{"compound": "CoNi2AuN", "space_group": "P4/mmm", "method": "DFT-r2SCAN", "main component Vzz of the EFG tensor at Au [×10²¹ V/m²]": -5.00, "Au-site field-gradient asymmetry parameter": 0.00, "Au quadrupolar coupling constant CQ (absolute value) [MHz]": 66.1, "highest ν_NQR(Au) [MHz]": 33.1}
{"compound": "Sr₂PtIn intermetallic", "space_group": "No. 38", "method": "DFT-r2SCAN", "main component Vzz of the EFG tensor at Pt [×10²¹ V/m²]": -19.2, "Pt-site field-gradient asymmetry parameter": 0.64}
{"compound": "spinel FeCr₂S₄", "space_group": "No. 227", "method": "DFT-r2SCAN", "main component Vzz of the EFG tensor at Fe [×10²¹ V/m²]": 14.1, "Fe-site field-gradient asymmetry parameter": 0.17, "main component Vzz of the EFG tensor at Cr [×10²¹ V/m²]": -0.75, "Cr-site field-gradient asymmetry parameter": 0.08, "Cr quadrupolar coupling constant CQ (absolute value) [MHz]": 2.73, "highest ν_NQR(Cr) [MHz]": 1.36}
{"compound": "Sr₄IrZn intermetallic", "space_group": "No. 15", "method": "DFT-r2SCAN", "main component Vzz of the EFG tensor at Ir [×10²¹ V/m²]": -17.9, "Ir-site field-gradient asymmetry parameter": 0.02, "Ir quadrupolar coupling constant CQ (absolute value) [MHz]": 354, "highest ν_NQR(Ir) [MHz]": 177}
{"compound": "La₂Pd₄AuAl₃ intermetallic", "space_group": "No. 115", "method": "DFT-r2SCAN", "main component Vzz of the EFG tensor at Au [×10²¹ V/m²]": 6.47, "Au-site field-gradient asymmetry parameter": 0.00}
{"compound": "HgTl₄OSe", "space_group": "No. 11", "method": "r2SCAN+rVV10", "main component Vzz of the EFG tensor at Hg [×10²¹ V/m²]": 6.60, "Hg-site field-gradient asymmetry parameter": 0.63, "Hg quadrupolar coupling constant CQ (absolute value) [MHz]": 61.7, "highest ν_NQR(Hg) [MHz]": 32.9}
{"compound": "ScIr₂Ga₂ intermetallic", "space_group": "No. 127", "method": "DFT-r2SCAN", "main component Vzz of the EFG tensor at Ir [×10²¹ V/m²]": -18.4, "Ir-site field-gradient asymmetry parameter": 0.24}
{"compound": "cubic Laves phase NaPt₂", "method": "DFT-r2SCAN", "main component Vzz of the EFG tensor at Pt [×10²¹ V/m²]": -17.4, "Pt-site field-gradient asymmetry parameter": 0.00}
{"compound": "Y₃PdPtAgIn₃", "space_group": "No. 174", "method": "DFT-r2SCAN", "main component Vzz of the EFG tensor at Pt [×10²¹ V/m²]": 37.9, "Pt-site field-gradient asymmetry parameter": 0.00}
{"compound": "FrAuGa intermetallic", "space_group": "No. 64", "method": "DFT-r2SCAN", "main component Vzz of the EFG tensor at Au [×10²¹ V/m²]": -50.0, "Au-site field-gradient asymmetry parameter": 0.18, "Au quadrupolar coupling constant CQ (absolute value) [MHz]": 661, "highest ν_NQR(Au) [MHz]": 332}
{"compound": "FeIr", "space_group": "C2/m", "method": "DFT-r2SCAN", "main component Vzz of the EFG tensor at Ir [×10²¹ V/m²]": -5.04, "Ir-site field-gradient asymmetry parameter": 0.08, "Ir quadrupolar coupling constant CQ (absolute value) [MHz]": 99.5, "highest ν_NQR(Ir) [MHz]": 49.8}
{"compound": "Pt2AuIn2", "space_group": "Immm", "method": "DFT-r2SCAN", "main component Vzz of the EFG tensor at Pt [×10²¹ V/m²]": -19.2, "Pt-site field-gradient asymmetry parameter": 0.87, "main component Vzz of the EFG tensor at Au [×10²¹ V/m²]": 27.0, "Au-site field-gradient asymmetry parameter": 0.22, "Au quadrupolar coupling constant CQ (absolute value) [MHz]": 358, "highest ν_NQR(Au) [MHz]": 180}
{"compound": "ytterbium mercury oxide (Yb₂HgO₄)", "space_group": "No. 12", "method": "DFT-r2SCAN", "main component Vzz of the EFG tensor at Hg [×10²¹ V/m²]": -62.4, "Hg-site field-gradient asymmetry parameter": 0.18, "Hg quadrupolar coupling constant CQ (absolute value) [MHz]": 583, "highest ν_NQR(Hg) [MHz]": 293}
{"compound": "PaHg intermetallic", "space_group": "No. 187", "method": "DFT-r2SCAN", "main component Vzz of the EFG tensor at Hg [×10²¹ V/m²]": -35.9, "Hg-site field-gradient asymmetry parameter": 0.00, "Hg quadrupolar coupling constant CQ (absolute value) [MHz]": 335, "highest ν_NQR(Hg) [MHz]": 168}
{"compound": "mercury cadmium fluoride (HgCdF₅)", "space_group": "No. 15", "method": "DFT-r2SCAN", "main component Vzz of the EFG tensor at Hg [×10²¹ V/m²]": -12.5, "Hg-site field-gradient asymmetry parameter": 0.24, "Hg quadrupolar coupling constant CQ (absolute value) [MHz]": 117, "highest ν_NQR(Hg) [MHz]": 58.9}
{"compound": "potassium lithium mercury chloride (K₂LiHgCl₅)", "space_group": "No. 36", "method": "r2SCAN+rVV10", "main component Vzz of the EFG tensor at Hg [×10²¹ V/m²]": -17.8, "Hg-site field-gradient asymmetry parameter": 0.48}
{"compound": "cesium yttrium mercury fluoride (Cs₂YHg₃F₁₂)", "space_group": "No. 166", "method": "DFT-r2SCAN", "main component Vzz of the EFG tensor at Hg [×10²¹ V/m²]": -5.40, "Hg-site field-gradient asymmetry parameter": 0.79, "Hg quadrupolar coupling constant CQ (absolute value) [MHz]": 50.5, "highest ν_NQR(Hg) [MHz]": 27.8}
{"compound": "La2IrPt", "space_group": "Amm2", "method": "DFT-r2SCAN", "main component Vzz of the EFG tensor at Ir [×10²¹ V/m²]": 10.2, "Ir-site field-gradient asymmetry parameter": 0.01, "Ir quadrupolar coupling constant CQ (absolute value) [MHz]": 201, "highest ν_NQR(Ir) [MHz]": 100, "main component Vzz of the EFG tensor at Pt [×10²¹ V/m²]": 18.4, "Pt-site field-gradient asymmetry parameter": 0.31}
{"compound": "CaIrIn intermetallic", "space_group": "No. 62", "method": "DFT-r2SCAN", "main component Vzz of the EFG tensor at Ir [×10²¹ V/m²]": -9.11, "Ir-site field-gradient asymmetry parameter": 0.91}
{"compound": "CaPt3In2", "space_group": "P6/mmm", "method": "DFT-r2SCAN", "main component Vzz of the EFG tensor at Pt [×10²¹ V/m²]": -13.1, "Pt-site field-gradient asymmetry parameter": 0.30}
{"compound": "TaNi₂Ir intermetallic", "space_group": "No. 38", "method": "DFT-r2SCAN", "main component Vzz of the EFG tensor at Ir [×10²¹ V/m²]": 17.3, "Ir-site field-gradient asymmetry parameter": 0.09, "Ir quadrupolar coupling constant CQ (absolute value) [MHz]": 342, "highest ν_NQR(Ir) [MHz]": 171}
{"compound": "Ca4Pd2PtAg", "space_group": "R-3m", "method": "DFT-r2SCAN", "main component Vzz of the EFG tensor at Pt [×10²¹ V/m²]": 1.46, "Pt-site field-gradient asymmetry parameter": 0.00}
{"compound": "lanthanum ruthenium gold oxide (La₆RuAu₂O)", "space_group": "No. 14", "method": "DFT-r2SCAN", "main component Vzz of the EFG tensor at Au [×10²¹ V/m²]": -15.5, "Au-site field-gradient asymmetry parameter": 0.74}
{"compound": "scandium gold germanide (ScAu₂Ge)", "space_group": "No. 63", "method": "DFT-r2SCAN", "main component Vzz of the EFG tensor at Au [×10²¹ V/m²]": 9.62, "Au-site field-gradient asymmetry parameter": 0.75}
{"compound": "cesium rubidium rhenium oxide (CsRbRe₂O₈)", "space_group": "No. 166", "method": "DFT-r2SCAN", "main component Vzz of the EFG tensor at Re [×10²¹ V/m²]": -0.087, "Re-site field-gradient asymmetry parameter": 0.00, "Re quadrupolar coupling constant CQ (absolute value) [MHz]": 4.06, "highest ν_NQR(Re) [MHz]": 1.22}
{"compound": "iridium molybdenum oxide (IrMoO₆)", "space_group": "No. 14", "method": "DFT-r2SCAN", "main component Vzz of the EFG tensor at Ir [×10²¹ V/m²]": -0.63, "Ir-site field-gradient asymmetry parameter": 0.49, "Ir quadrupolar coupling constant CQ (absolute value) [MHz]": 12.4, "highest ν_NQR(Ir) [MHz]": 6.43}
{"compound": "cesium rubidium mercury hydride (CsRb₂HgH₅)", "space_group": "No. 140", "method": "DFT-r2SCAN", "main component Vzz of the EFG tensor at Hg [×10²¹ V/m²]": -4.77, "Hg-site field-gradient asymmetry parameter": 0.00, "Hg quadrupolar coupling constant CQ (absolute value) [MHz]": 44.6, "highest ν_NQR(Hg) [MHz]": 22.3}
{"compound": "TaMoIr2", "space_group": "I4/mmm", "method": "DFT-r2SCAN", "main component Vzz of the EFG tensor at Ta [×10²¹ V/m²]": 0.20, "Ta quadrupolar coupling constant CQ (absolute value) [MHz]": 15.5, "highest ν_NQR(Ta) [MHz]": 3.32, "main component Vzz of the EFG tensor at Mo [×10²¹ V/m²]": 3.18}
{"compound": "LaAuSn intermetallic", "space_group": "No. 186", "method": "DFT-r2SCAN", "main component Vzz of the EFG tensor at Au [×10²¹ V/m²]": 20.9, "Au-site field-gradient asymmetry parameter": 0.00}
{"compound": "Y₈Pd₂Au intermetallic", "space_group": "No. 12", "method": "DFT-r2SCAN", "main component Vzz of the EFG tensor at Au [×10²¹ V/m²]": -5.35, "Au-site field-gradient asymmetry parameter": 0.99}
{"compound": "MgPd₁₄Pt intermetallic", "space_group": "No. 123", "method": "DFT-r2SCAN", "main component Vzz of the EFG tensor at Pt [×10²¹ V/m²]": 2.42, "Pt-site field-gradient asymmetry parameter": 0.00}
{"compound": "Pd₁₂PtAu₃ intermetallic", "space_group": "No. 123", "method": "DFT-r2SCAN", "main component Vzz of the EFG tensor at Pt [×10²¹ V/m²]": 1.40, "Pt-site field-gradient asymmetry parameter": 0.00}